First-principles data

crystal & system & method & remark & shortest non-bonded adsorbate H to surface Ni distance [Å] \\
\hline
3MS on a bare Ni(111) slab & coverage 1.20 per nm², intact & r2SCAN+rVV10 & at best metastable, as a reacted form is lower in r2SCAN+rVV10 & 2.35 \\